Simulation summary

Q: What does r2SCAN+D3(BJ) give for BaMgZnGa2 (I-4m2, No. 119)?
A: The formation enthalpy is -0.37 eV atom⁻¹.

Task: estimate the r2SCAN+rVV10 result for Ag2ZnSiS2Se2 (Fmm2, No. 42) (remark: doubtful: it includes the strain energy of another functional's geometry).
Answer: formation enthalpy -0.50 eV atom⁻¹

Task: estimate the optB88-vdW result for YAu4Sn (P6/mmm, No. 191) (remark: doubtful: it includes the strain energy of another functional's geometry).
Answer: formation enthalpy -0.46 eV atom⁻¹

Task: estimate the MACE-MPA-0 (machine-learned potential) result for Ag4CuAl5 (P-6m2, No. 187).
Answer: formation enthalpy -0.06 eV atom⁻¹

Task: estimate the r2SCAN result for Ag2GaO4 (I41/a, No. 88).
Answer: formation enthalpy -0.63 eV atom⁻¹

Q: What does r2SCAN give for MnFeNi4Cu2N2 (I4/mmm, No. 139) (remark: not the ground state)?
A: The formation enthalpy is -0.10 eV atom⁻¹.

Task: estimate the SCAN+rVV10 result for Hg2SnGeAs4 (I-4, No. 82).
Answer: formation enthalpy 0.01 eV atom⁻¹

Q: What does PET-MAD-S 1.6+D3(BJ) (machine-learned potential) give for Hg4Mg3Se2Te5 (R3m, No. 160)?
A: The formation enthalpy is -0.61 eV atom⁻¹.

Q: What does LDA give for MoRu2Ag (P4/mmm, No. 123) (remark: doubtful: it includes the strain energy of another functional's geometry)?
A: The formation enthalpy is 0.32 eV atom⁻¹.

Task: estimate the HSE06 result for AuInO2 (R-3m, No. 166).
Answer: formation enthalpy -1.00 eV atom⁻¹

Q: What does r2SCAN give for Y2SnN2 (I4/mmm, No. 139)?
A: The formation enthalpy is -1.37 eV atom⁻¹.

Task: estimate the r2SCAN result for Ag3SnF7 (Cm, No. 8).
Answer: formation enthalpy -1.88 eV atom⁻¹

Q: What does HSE06 give for Co5Al4Si (P4/mmm) (remark: doubtful)?
A: The formation enthalpy is -0.50 eV atom⁻¹.

Q: What does PBEsol give for Mg2AsN3 (Cmc21, No. 36)?
A: The formation enthalpy is -0.57 eV atom⁻¹.

Task: estimate the SevenNet-l3i5 (machine-learned potential) result for CaMgAsO4F (C2/c, No. 15).
Answer: formation enthalpy -2.49 eV atom⁻¹

Task: estimate the PET-OMat-S (machine-learned potential) result for Ta3RuCd2 (P4/mmm, No. 123).
Answer: formation enthalpy 0.13 eV atom⁻¹

Q: What does PBEsol give for PtAuZn (I4mm, No. 107)?
A: The formation enthalpy is -0.29 eV atom⁻¹.

Q: What does optB88-vdW give for HfSeH2 (R-3m, No. 166)?
A: The formation enthalpy is -0.78 eV atom⁻¹.

Q: What does LAK give for La2Rh3Al (R-3m, No. 166) (remark: doubtful: it includes the strain energy of another functional's geometry)?
A: The formation enthalpy is -0.86 eV atom⁻¹.

Q: What does LDA give for ScTa3Nb4 (P4/mmm, No. 123) (remark: doubtful: it includes the strain energy of another functional's geometry)?
A: The formation enthalpy is 0.08 eV atom⁻¹.

Task: estimate the PBEsol result for KInS (Pnma, No. 62).
Answer: formation enthalpy -0.58 eV atom⁻¹

Task: estimate the SevenNet-0 (machine-learned potential) result for PtSe (R3m).
Answer: formation enthalpy -0.23 eV atom⁻¹

Task: estimate the rVV10 result for HfZr3I8 (R3m, No. 160).
Answer: formation enthalpy -1.13 eV atom⁻¹

Task: estimate the SCAN result for TiSn3S6Se2 (R-3m, No. 166) (remark: doubtful: it includes the strain energy of another functional's geometry).
Answer: formation enthalpy -0.64 eV atom⁻¹